Calculated properties

| crystal | symmetry | theory | remark | result |
|---|---|---|---|---|
| HfI2Br2 | P2/c | r2SCAN+rVV10 | - | density-of-states mass of conduction electrons 6.6 m_0; conduction band effective density of states Nc at 300 K 4.3e+20 cm⁻³; energy offset of the second conduction band from the first 0.00 eV; effective mass (holes) 0.89 m_0; DOS effective mass m*_DOS (holes) 1.8 m_0; effective density of states in the valence band at 300 K 6.3e+19 cm⁻³ |
| Ti₂Pd₃Au₆ | C2/m | r²SCAN | metallic, and in good metals electrons carry most of the heat | ratio of bulk modulus to shear modulus 3.25; longitudinal wave velocity 4.05 km/s; transverse sound velocity 1.89 km/s; average sound velocity 2.13 km/s; Debye temperature θD 250 K; glass limit of κ_lat 0.68 W/(m·K) |